Calculated properties

## triclinic Ti3Ta4W2 (P-1, No. 2)
r²SCAN results
magnetization: 0.13 T
spin polarization P at the Fermi energy: 5 %

## tetragonal CrNi5Zn4 (P4/mmm, No. 123)
r²SCAN results
density of electronic states at εF: 0.47 per eV per atom

## cubic HfZrIrCu (F-43m, No. 216)
r²SCAN results
perceptual lightness L*: 72
CIELAB a* (+ red, − green): 5
yellowness (b*): 18
C* (CIELAB color): 18

## monoclinic Cs2PaCl2F4 (C2/m, No. 12)
r²SCAN+rVV10 results
energy above the hull (EAH): 75 meV per atom
cohesive energy (E_coh): 4.91 eV/atom
theoretical density: 4.66 g/cm3
DFT+SOC formation energy: -3.285 eV/atom